{"formula": "cobalt disilicide (CoSi2)", "sg": "Fm-3m", "case": "free-standing (111) nanofilm (thickness 0.61 nm), 6 atomic planes, both sides ending in Si 0.77 Å above the adjacent Co plane as cut, ordered F overlayer adsorbed on the upper side at 8.2 atoms nm⁻², current in the [10-1] direction at 300 K", "xc": "RPBE on rescaled r2SCAN geometries", "remark": "not checked against measurements", "ballistic conductance per width (Fermi level shifted by +0.1 eV) [G₀/nm]": 3.94, "ballistic conductance per width (Fermi level shifted by +0.2 eV) [G₀/nm]": 4.37}
{"formula": "titanium disilicide (TiSi2)", "sg": "Cmcm", "case": "free-standing (110) nanofilm (thickness 1.14 nm), 20 atomic planes thick, silicon outermost on each side, initially 0.40 Å from the silicon plane beneath, conduction along [001] at 300 K", "xc": "DFT (r2SCAN)", "remark": "not checked against measurements", "ballistic conductance per width (Fermi level shifted by -0.2 eV) [G₀/nm]": 5.08, "ballistic conductance per width (Fermi level shifted by -0.1 eV) [G₀/nm]": 4.35, "ballistic conductance per width (Fermi level shifted by +0.1 eV) [G₀/nm]": 3.59, "ballistic conductance per width (Fermi level shifted by +0.2 eV) [G₀/nm]": 3.76}
{"formula": "platinum dialuminide (PtAl2)", "sg": "Fm-3m", "case": "free-standing (110) nanofilm (thickness 2.29 nm), conduction along [001] at 300 K, 11 atomic planes thick", "xc": "PBEsol on rescaled r2SCAN geometries", "remark": "not checked against measurements", "ballistic conductance per width (Fermi level shifted by -0.2 eV) [G₀/nm]": 21.5, "ballistic conductance per width (Fermi level shifted by -0.1 eV) [G₀/nm]": 21.5, "ballistic conductance per width (Fermi level shifted by +0.1 eV) [G₀/nm]": 19.6, "ballistic conductance per width (Fermi level shifted by +0.2 eV) [G₀/nm]": 19.0}
{"formula": "OsAl", "sg": "Pm-3m", "case": "free-standing (110) nanofilm (thickness 2.33 nm), conduction along [001] at 300 K, 11 atomic planes thick", "xc": "PBEsol on rescaled r2SCAN geometries", "remark": "not checked against measurements", "ballistic conductance per width [G₀/nm]": 35.2, "ballistic conductance per cross-sectional area [×10¹⁵ S/m²]": 1.17, "ratio to the bulk's ballistic conductance per area": 0.926, "ratio to the bulk's conductivity (at the same constant relaxation time)": 0.756}